| Formula | Symmetry | System | Functional | Result |
|---|---|---|---|---|
| trigonal Cd$_2$ZnTe$_3$ | #156 | +0.5% biaxial strain in the (0001) plane | Stillinger-Weber (force field) | lowest zone-center optical phonon frequency (negative if imaginary) 42.97 cm-1 |
| cubic WSe$_3$ | #204 | -3% biaxial strain in the (001) plane | r²SCAN | lowest zone-center optical phonon frequency (negative if imaginary) 80.93 cm-1 |
| InAl4N4Sb | R3m | - | r²SCAN | lowest zone-center optical phonon frequency (negative if imaginary) 32.23 cm-1 |
| tetragonal LaCoP | #109 | -1.6% biaxial strain in the (001) plane | GGA-PBEsol | lowest zone-center optical phonon frequency (negative if imaginary) 87.23 cm-1 |
| trigonal Ga$_5$Al$_3$TeSe$_7$ | #156 | -0.75% biaxial strain in the (0001) plane | PET-OMat-S+D3(BJ) (machine-learned potential) | lowest zone-center optical phonon frequency (negative if imaginary) 11.67 cm-1 |
| rhombohedral Ti$_3$N$_4$ | #166 | on the lattice of Zr3N4 | r²SCAN | lowest zone-center optical phonon frequency (negative if imaginary) -337.3 cm-1 |
| tetragonal AgCuIn$_2$Te$_4$ | #82 | at 4 GPa | r²SCAN | lowest zone-center optical phonon frequency (negative if imaginary) 30.27 cm-1 |
| triclinic YIn$_2$ScO$_6$ | #1 | - | GGA-PBEsol | lowest zone-center optical phonon frequency (negative if imaginary) 90.22 cm-1; mean high-frequency relative permittivity 4.596; zero-frequency electronic refractive index (directional average) 2.144 |
| orthorhombic HgZn$_2$Sn$_2$Te$_5$ | #44 | - | r²SCAN | lowest zone-center optical phonon frequency (negative if imaginary) -89.65 cm-1 |
| hexagonal Zr$_3$IrGa$_5$ | #189 | - | GGA-PBEsol | lowest zone-center optical phonon frequency (negative if imaginary) 116.3 cm-1; ab-plane electron-phonon resistivity at 300 K 55.35 μΩ·cm; phonon-limited resistivity along the c axis at 300 K 37.38 μΩ·cm; λ$_{ep}$ 0.353; conduction-electron mean free path at 300 K 5.352 nm |
| In3Ga5P2As6 | R3m | -0.8% biaxial strain in the (0001) plane | GGA-PBEsol | lowest zone-center optical phonon frequency (negative if imaginary) 25.65 cm-1 |
| rhombohedral Al$_5$P$_2$As$_2$Bi | #160 | - | GGA-PBEsol | lowest zone-center optical phonon frequency (negative if imaginary) 32.83 cm-1 |